{"compound": "Ba(O2)2", "space_group": "C2/c", "system": "(110) surface", "method": "r2SCAN", "surface formation energy [J m-2]": 0.2}
{"compound": "WTa", "space_group": "#65", "method": "r²SCAN+rVV10", "net magnetic moment μ [μB/atom]": 0.0}
{"compound": "Sc4As2O(101) surface", "space_group": "#139", "method": "r²SCAN+rVV10", "surface formation energy [J m-2]": 1.1}
{"compound": "Cd2Zr4N(100) surface", "space_group": "#227", "method": "r²SCAN+rVV10", "WF [eV]": 3.9}